DFT results

| Formula | Case | Theory | Remark | Result |
|---|---|---|---|---|
| underdense amorphous InGaZnO<sub>4</sub> of density 5.24 g/cm³ | O atom (neighbours Ga at 2.00 Å (which has 4 O), Ga at 2.01 Å (5 O), In at 2.18 Å (4 O), In at 2.24 Å (4 O); 3.16 Å from the defect) at an O vacancy (charge +1; the missing O was bonded to 2 In and 2 Zn; nearest metals In at 2.2 Å, Zn at 2.4 Å, In at 2.5 Å, Zn at 2.6 Å and Ga at 3.7 Å) | HSE06 on r2SCAN geometries | a learned potential made the glass; this form is never the stable one in HSE06 | s-projected atomic spin population (PAW sphere) 0.016 electrons; p component of the local spin magnetization in the PAW sphere 0.110 electrons |
| alpha-cristobalite SiO<sub>2</sub> (101) surface, single silanol coverage 4.9 /nm² | reaction O-H* + InMe3 → O-InMe2* + CH4 (first ligand exchange), 1.63 nm² surface cell | r2SCAN+rVV10 | not checked against measurements | energy of adsorption before reaction, with negative values for bound states -0.87 eV; reaction energy from separated reactants to separated products -1.93 eV; reaction energy ΔE, separated reactants → adsorbed products (before desorption) -2.10 eV; energy required to desorb the gaseous product 0.17 eV |